Simulation summary

crystal & case & theory & remark & initial-state O 1s binding-energy shift (relative to its element's mean in the defect-free film) [eV] & initial-state O 1s binding-energy shift (relative to the same atom without the defect) [eV] \\
\hline
amorphous 3:2:1 indium-gallium-zinc oxide & O atom (bonded to 1 In, 1 Ga and 1 Zn; 3.16 Å from the defect) at an O vacancy holding one H (charge +1; as H on metal; the missing O was bonded to 4 In; nearest metals In at 2.0 Å, In at 2.2 Å, In at 2.2 Å, In at 2.3 Å and Ga at 3.3 Å) & r2SCAN & not checked against measurements; a learned potential made the glass; without the cell's charged background, about 0.2 eV higher per unit of positive charge; with the core hole its sign may differ & 0.64 & 0.28 \\
amorphous gallium-zinc oxide (2:1 Ga:Zn) & O atom (bonded to 2 Ga; 2.19 Å from the defect) at an O vacancy holding one H (charge +1; as H on metal; the missing O was bonded to 2 Ga and 1 Zn; nearest metals Ga at 1.8 Å, Zn at 2.1 Å, Ga at 2.7 Å, Ga at 3.6 Å and Ga at 3.6 Å) & r2SCAN & not checked against measurements; a learned potential made the glass; without the cell's charged background, about 0.2 eV higher per unit of positive charge; with the core hole its sign may differ & -0.64 & 0.02 \\
amorphous 5:1:6 indium-gallium-zinc oxide & O atom (bonded to 1 Ga and 3 Zn; 3.11 Å from the defect) at interstitial H (charge +1; as a hydroxyl; nearest metals Ga at 2.4 Å, In at 2.6 Å, Zn at 2.9 Å, In at 3.1 Å and In at 3.2 Å) & r2SCAN & not checked against measurements; a learned potential made the glass; without the cell's charged background, about 0.2 eV higher per unit of positive charge; with the core hole its sign may differ & 0.41 & -0.34 \\
amorphous gallium-zinc oxide (1:2 Ga:Zn) & O atom (bonded to 1 Ga and 3 Zn; 3.16 Å from the defect) at an O vacancy holding one H (charge -1; as H on metal; the missing O was bonded to 1 Ga and 3 Zn; nearest metals Zn at 1.8 Å, Zn at 1.9 Å, Ga at 2.3 Å, Zn at 2.4 Å and Zn at 3.3 Å) & r2SCAN & not checked against measurements; a learned potential made the glass; metals trap two of the electrons, and in HSE06 such forms are almost never as stable as charge +1; includes a lasting rearrangement of the glass; without the cell's charged background, about 0.2 eV higher per unit of positive charge; with the core hole its sign may differ & 0.23 & -0.02 \\
amorphous indium-zinc oxide (5:1 In:Zn) & O atom (bonded to 4 In; 3.22 Å from the defect) at interstitial H (charge +1; as a hydroxyl; nearest metals Zn at 2.3 Å, In at 2.4 Å, In at 2.4 Å, In at 2.6 Å and In at 3.7 Å) & r2SCAN & not checked against measurements; a learned potential made the glass; without the cell's charged background, about 0.2 eV higher per unit of positive charge; with the core hole its sign may differ & 0.63 & 0.10 \\
amorphous In-Ga-Zn oxide (In:Ga:Zn = 2:1:3) & O atom (bonded to 2 In, 1 Ga and 1 Zn; 3.82 Å from the defect) at an O vacancy holding one H (charge -1; as H on metal; the missing O was bonded to 3 In; nearest metals In at 2.1 Å, In at 2.6 Å, In at 2.6 Å, Ga at 2.6 Å and Ga at 3.1 Å) & r2SCAN & not checked against measurements; a learned potential made the glass; the structure isn't a minimum in HSE06; it may ionize in a larger cell; metals trap two of the electrons, and in HSE06 such forms are almost never as stable as charge +1; without the cell's charged background, about 0.2 eV higher per unit of positive charge; with the core hole its sign may differ & 0.02 & 0.05 \\
amorphous gallium-zinc oxide (1:1 Ga:Zn) & O atom (bonded to 1 Ga and 3 Zn; 3.29 Å from the defect) at interstitial H (charge +1; as a hydroxyl; nearest metals Ga at 2.4 Å, Ga at 2.5 Å, Zn at 2.8 Å, Zn at 2.8 Å and Ga at 3.0 Å) & r2SCAN & not checked against measurements; a learned potential made the glass; without the cell's charged background, about 0.2 eV higher per unit of positive charge; with the core hole its sign may differ & 0.39 & 0.00 \\
amorphous In-Ga-Zn oxide (In:Ga:Zn = 3:1:2) & O atom (bonded to 2 In and 1 Ga; 2.92 Å from the defect) at an O vacancy with one H 3.3 Å away (charge -1; as H on metal; the missing O was bonded to 3 In and 1 Zn; the metals nearest to the vacant site are In at 1.7 Å, In at 2.1 Å, In at 2.5 Å, In at 2.7 Å and Zn at 3.7 Å) & r2SCAN & not checked against measurements; a learned potential made the glass; it may ionize in a larger cell; metals trap two of the electrons, and in HSE06 such forms are almost never as stable as charge +1; without the cell's charged background, about 0.2 eV higher per unit of positive charge; with the core hole its sign may differ & -0.46 & 0.10 \\